crystal	symmetry	method	wavelength (dip in reflectance) [nm]	reflectance (dip in reflectance) [%]
Ca2MgZn4Ga3	P-4m2	r²SCAN	620	47